Computed values

compound & symmetry & system & theory & result \\
\hline
orthorhombic NaCu$_3$O$_2$ & Ibam, no. 72 & temperature: 300 & r²SCAN+U & κ$_L$ along c at 300 K (r2SCAN+U, phonon BTE) 4.62 W m-1 K-1 \\
monoclinic NaSbSe$_2$ & C2/c, no. 15 & - & DFT (r2SCAN) & K$_0$ 23 GPa \\